DFT results

| formula | symmetry | method | electron effective mass [m_e] |
|---|---|---|---|
| Ag₃AsSe₄ | I4̄2m, no. 121 | HSE06+SOC | 0.10 |
| RbLi₂IBr₂ | P2₁/m, no. 11 | r2SCAN+rVV10 | 0.38 |
| SrTaON2 | C2/m | DFT (r2SCAN) | 0.63 |
| Ba₂FeO₄ | Pnma, no. 62 | r2SCAN+U | 11.00 |
| Rb₂HgCl₂F₂ | I4/mmm, no. 139 | r2SCAN+rVV10 | 0.57 |
| LiPdCrO₄ | Imma, no. 74 | r2SCAN+U | 1.10 |
| PdGaF5 | Immm | DFT (r2SCAN) | 7.30 |
| C₃₂H₂₂As₂N₄O₂ | P1̄, no. 2 | r2SCAN+rVV10 | 13.00 |
| KHoSiS4 | P21 | DFT (r2SCAN) | 1.40 |
| Ba₂Ag₃US₆ | C2/m, no. 12 | r2SCAN+rVV10 | 5.80 |
| Cs₂NaSmCl₆ | Fm3̄m, no. 225 | r2SCAN+rVV10 | 1.70 |
| Na₃Y₃MnS₈ | R3̄m, no. 166 | DFT (r2SCAN) | 1.10 |
| LiUI₄Cl₂ | C2, no. 5 | r2SCAN+rVV10 | 20.00 |
| FrAmF₆ | R3̄, no. 148 | DFT (r2SCAN) | 39.00 |
| NaBaPdH3 | P63/mmc | DFT (r2SCAN) | 0.52 |
| RbHP2O6 | C2/c | DFT (r2SCAN) | 0.55 |